HSE06 run on HfSiO4 (space group I41/amd), B on Si's site next to F on O's site, in its lowest form at each charge (remark: the pair may not be bound; not checked against measurements) finished: Fermi level above EV at which the stable charge state changes between 0 and -2, for a hydrostatic volume change of -1.5% = 6.547 eV, Fermi level above EV at which the stable charge state changes between 0 and -2, for a hydrostatic volume change of +1.5% = 6.448 eV, (0/-2) charge transition level above the VBM at -2% biaxial strain in the (001) plane = 6.487 eV, (0/-2) charge transition level above the VBM at +2% biaxial strain in the (001) plane = 6.497 eV, ε(0/-2) − E_VBM for the lowest-energy orientation under [100] uniaxial stress at -1% strain = 6.504 eV, ε(0/-2) − E_VBM for the lowest-energy orientation under [100] uniaxial stress at +1% strain = 6.507 eV
HSE06 run on monoclinic ZrO2 (space group #14), complex of a Sc dopant on a Zr site and a Ta dopant on a Zr site (ScZr–TaZr), most stable geometry for each charge state (remark: the supercell may bias an open shell's anisotropy; its two charges lie on unlike sites or axes; not checked against measurements) finished: Fermi level above EV at which the stable charge state changes between +1 and 0, for a hydrostatic volume change of -1.5% = 0.424 eV, Fermi level above EV at which the stable charge state changes between +1 and 0, for a hydrostatic volume change of +1.5% = 0.416 eV, (+1/0) charge transition level above the VBM at -2% biaxial strain in the (001) plane = 0.442 eV, (+1/0) charge transition level above the VBM at +2% biaxial strain in the (001) plane = 0.426 eV, (+1/0) charge transition level above the VBM at -1% strain under uniaxial stress along [100] = 0.428 eV, (+1/0) charge transition level above the VBM at +1% strain under uniaxial stress along [100] = 0.400 eV
HSE06 run on cubic GaAs, Rh at an interstitial site (Rh_i), most stable geometry for each charge state finished: Fermi level above EV at which the stable charge state changes between 0 and -1, for a hydrostatic volume change of -1.5% = 1.037 eV, Fermi level above EV at which the stable charge state changes between 0 and -1, for a hydrostatic volume change of +1.5% = 1.018 eV, charge transition level ε(0/-1) relative to the VBM at -2% biaxial strain in the (001) plane, most favorable defect orientation = 1.081 eV, charge transition level ε(0/-1) relative to the VBM at +2% biaxial strain in the (001) plane, most favorable defect orientation = 0.938 eV, ε(0/-1) − E_VBM for the lowest-energy orientation under [110] uniaxial stress at -1% strain = 1.012 eV, ε(0/-1) − E_VBM for the lowest-energy orientation under [110] uniaxial stress at +1% strain = 1.002 eV
HSE06 run on wurtzite ZnO (space group P63mc), Ag on Zn's site next to interstitial H, in its lowest form at each charge (remark: not checked against measurements) finished: Fermi level above EV at which the stable charge state changes between +1 and 0, for a hydrostatic volume change of -1.5% = 0.590 eV, Fermi level above EV at which the stable charge state changes between +1 and 0, for a hydrostatic volume change of +1.5% = 0.599 eV, (+1/0) charge transition level above the VBM at -2% biaxial strain in the (001) plane = 0.342 eV, (+1/0) charge transition level above the VBM at +2% biaxial strain in the (001) plane = 0.774 eV, ε(+1/0) − E_VBM for the lowest-energy orientation under [100] uniaxial stress at -1% strain = 0.552 eV, ε(+1/0) − E_VBM for the lowest-energy orientation under [100] uniaxial stress at +1% strain = 0.621 eV
HSE06 run on alpha-quartz SiO2 (space group #154), complex of an As dopant on a Si site and a missing Si atom (AsSi–VSi), most stable geometry for each charge state (remark: depends on the cell's size; the supercell may bias an open shell's anisotropy; not checked against measurements) finished: Fermi level above EV at which the stable charge state changes between +1 and 0, for a hydrostatic volume change of -1.5% = 2.592 eV, Fermi level above EV at which the stable charge state changes between +1 and 0, for a hydrostatic volume change of +1.5% = 2.502 eV, (+1/0) charge transition level above the VBM at -2% biaxial strain in the (001) plane = 2.577 eV, ε(+1/0) − E_VBM for the lowest-energy orientation under [100] uniaxial stress at -1% strain = 2.558 eV, ε(+1/0) − E_VBM for the lowest-energy orientation under [100] uniaxial stress at +1% strain = 2.534 eV
HSE06 run on o-HfO2 (space group #29), complex of a Ta dopant on a Hf site and H at an interstitial site (Ta_Hf–H_i), most stable geometry for each charge state (remark: the supercell may bias an open shell's anisotropy; not checked against measurements) finished: Fermi level above EV at which the stable charge state changes between 0 and -1, for a hydrostatic volume change of -1.5% = 4.898 eV, Fermi level above EV at which the stable charge state changes between 0 and -1, for a hydrostatic volume change of +1.5% = 4.756 eV, (0/-1) charge transition level above the VBM at -2% biaxial strain in the (001) plane = 4.712 eV, (0/-1) charge transition level above the VBM at +2% biaxial strain in the (001) plane = 4.859 eV, (0/-1) charge transition level above the VBM at -1% strain under uniaxial stress along [100] = 4.812 eV, (0/-1) charge transition level above the VBM at +1% strain under uniaxial stress along [100] = 4.839 eV
HSE06 run on zinc-blende ZnSe, complex of a N dopant on a Se site and a missing Se atom (NSe–VSe), most stable geometry for each charge state (remark: not checked against measurements) finished: Fermi level above EV at which the stable charge state changes between +1 and -1, for a hydrostatic volume change of -1.5% = 1.720 eV, Fermi level above EV at which the stable charge state changes between +1 and -1, for a hydrostatic volume change of +1.5% = 1.972 eV, charge transition level ε(+1/-1) relative to the VBM at -2% biaxial strain in the (001) plane, most favorable defect orientation = 1.645 eV, charge transition level ε(+1/-1) relative to the VBM at +2% biaxial strain in the (001) plane, most favorable defect orientation = 1.887 eV, ε(+1/-1) − E_VBM for the lowest-energy orientation under [110] uniaxial stress at -1% strain = 1.756 eV, ε(+1/-1) − E_VBM for the lowest-energy orientation under [110] uniaxial stress at +1% strain = 1.848 eV